[HSE06] lead zirconium titanium oxide Pb3ZrTi2O9 (Pmm2), neutral missing oxygen atom (site 5 of 6), 30-site supercell: calculated HOMO-LUMO gap = 1.734 eV
[LDA] LiBiSeTe (Pmn21): calculated lowest direct bandgap = 0.996 eV
[GGA-PBEsol] L11 NiCu, (11-20)-oriented surface, 7.4-Å-thick slab: vacuum work function = 4.54 eV
[GGA-PBE] ScSe (I4/mmm), under -1.6% of biaxial strain in the (001) plane: D(E) averaged from about 0.4 eV below to about 0.4 eV above EF = 0.611 states/eV per atom
[GGA-PBEsol] NbN (niobium mononitride) (Amm2), (10-10) biaxial strain, ε∥ = -1.2%: D(E) averaged from about 0.4 eV below to about 0.4 eV above EF = 0.134 states/eV per atom
[HSE06@PBE] ReSSe (P-1), sheet, 1 layer: electron affinity χ = 3.70 eV
[GGA-PBEsol] scandium thallium selenide ScTlSe2 (R-3m): average volume per atom = 25.0 Å³ per atom
[GGA-PBE] yttrium gallium aluminum nitride YGaAlN3 (P21): unit-cell parameter a = 5.858 Å, b-axis length = 5.225 Å, unit cell dimension c = 5.910 Å, ρ = 4.811 g/cc, mean nearest-neighbor separation = 1.973 Å, conventional unit-cell parameter β = 119.7 °
[GGA-PBEsol] Zr2GeSi3N8 (R-3m): formation energy referenced to the R-3m phases of Ge3Si3N8 and Zr3Si3N8 = 45.01 meV atom⁻¹
[GGA-PBE] Fe-Ir-Al compound FeIrAl2 (Fm-3m) (remark: doubtful): D(E) averaged from about 0.4 eV below to about 0.4 eV above EF = 0.613 states/eV per atom, spin polarization around the Fermi energy = -31.62 %
[GGA-PBEsol] Cu2Ga2Se3S (I4/mmm): formation enthalpy = -0.30 eV atom⁻¹
[SevenNet-0+D3(BJ) (machine-learned potential)] anatase-type zirconium oxide, (001)-oriented surface, 10.8-Å-thick slab: surface energy σ = 1.32 J m-2 [expt.: ZrO2 (amorphous): mean surface energy = 0.7 J/m² (surface enthalpy, derived from experimental data)]
[GGA-PBE] PbSnPCl (R3m), substitutional selenium on the phosphorus site, on 1 of 7 sublattice sites: D(E) averaged from about 0.4 eV below to about 0.4 eV above EF = 0.141 states/eV per atom
[GGA-PBEsol] InBP2 (R3m), (11-20)-oriented surface, 7.3-Å-thick slab: surface energy σ = 0.25 J m-2
[GGA-PBE] Mo2C (dimolybdenum carbide) (Pbcn), (010)-oriented surface, 6.1-Å-thick slab: vacuum work function = 4.18 eV [expt.: Mo2C (phase not stated): work function = 4.74 eV]
[PET-OMat-S (machine-learned potential)] ordered In0.8Ga0.2P (Imm2): formation enthalpy = -0.26 eV atom⁻¹